Computed values

formula & symmetry & system & method & remark & top zone-centre optical mode [cm⁻¹] \\
\hline
tetragonal CuAl2AsSe2 & I-4m2 & - & HSE06 & without LO-TO splitting & 410 \\
tetragonal Tl2ZnF4 & I4/mmm & - & r2SCAN & without LO-TO splitting & 394 \\
tetragonal ordered Ru2Ge0.5Si0.5 & P4/mmm & - & HSE06 & without LO-TO splitting & 395 \\
cubic InYScAl & F-43m & - & SevenNet-0 (machine-learned potential) & without LO-TO splitting & 171 \\
MoGe & Pm-3m & - & HSEsol & without LO-TO splitting & 205 \\
tetragonal RbCsMgBrCl3 & I4mm & +1% biaxial strain in the (001) plane & PBEsol & without LO-TO splitting & 270 \\
rhombohedral Sr2PtPd3 & R-3m & -0.8% biaxial strain in the (10-10) plane & PBEsol & without LO-TO splitting & 226 \\
1T-TiTe2 & P-3m1 & - & HSE06+D3(BJ) & without LO-TO splitting & 310 \\
δ′-Ti2N & I4_1/amd & - & GFN1-xTB (tight binding) & without LO-TO splitting & 326 \\
trigonal SnPbGe2Te6 & P312 & +0.5% biaxial strain in the (0001) plane & LDA & without LO-TO splitting & 270 \\
tetragonal Co2NiAl & P4/mmm & at 6 GPa & r2SCAN & without LO-TO splitting & 374 \\
cubic TaCu2In & Fm-3m & +1% biaxial strain in the (110) plane & PBEsol & without LO-TO splitting & 186 \\
rhombohedral La2Ge2Se & R-3m & at 4 GPa & HSE06 & without LO-TO splitting & 203 \\
tetragonal NaInGeO4 & I-4 & - & PBEsol & without LO-TO splitting & 765 \\
orthorhombic ordered In0.75Ga0.25P & Amm2 & - & PBEsol & without LO-TO splitting & 340 \\
TiRuCN & P-3m1 & - & PBEsol & without LO-TO splitting & 671 \\
trigonal In6P3AsSb2 & P3m1 & -1.5% uniaxial strain along [1-100] & PET-OMat-S (machine-learned potential) & without LO-TO splitting & 297 \\
hexagonal Hf6PtAl2 & P-62m & -2% biaxial strain in the (11-20) plane & r2SCAN & without LO-TO splitting & 334 \\
cubic Cs3As & Fm-3m & - & AM05 & without LO-TO splitting & 77 \\
Hg3Zn2Te5 & I-4m2 & +1.2% uniaxial strain along [001] & PET-OMAD-S+D3(BJ) (machine-learned potential) & without LO-TO splitting & 192 \\
monoclinic Lu2Si2O7 & C2/m & +3% biaxial strain in the (100) plane, other dimensions held & r2SCAN & without LO-TO splitting & 1078 \\
trigonal Rb2TeO3 & P321 & on the lattice of Cs2TeO3 & PBEsol & without LO-TO splitting & 728 \\
InAlSe3 & C2/m & at 1.5 GPa & r2SCAN+D3(BJ) & without LO-TO splitting & 398 \\
Cd4HgTe5 & I-4m2 & - & PET-OMat-S (machine-learned potential) & without LO-TO splitting & 148 \\
tetragonal SiCl4 & I-42m & on the lattice of SiBr4 & rev-vdW-DF2 & without LO-TO splitting & 574 \\
tetragonal LiAgGa2Te4 & I-42m & - & PBEsol & without LO-TO splitting & 355 \\
hexagonal ordered CaAg4Zn0.5Hg0.5 & P-6m2 & - & PBEsol & without LO-TO splitting & 234 \\
Ta8CuRuRh2 & I4/mmm & on the lattice of Zr8CuRuRh2 & r2SCAN & without LO-TO splitting & 135 \\
Cr2S3Se & P3m1 & at 6 GPa & LDA+U & without LO-TO splitting & 522 \\
orthorhombic BaCu2P4 & Fddd & on the lattice of BaAu2P4 & r2SCAN & without LO-TO splitting & 435 \\
RbNaIn2Si2 & P4mm & - & PET-OMat-S (machine-learned potential) & without LO-TO splitting & 238 \\
AuAg3 & I4/mmm & -3% biaxial strain in the (001) plane & MACE-MPA-0 (machine-learned potential) & without LO-TO splitting & 144 \\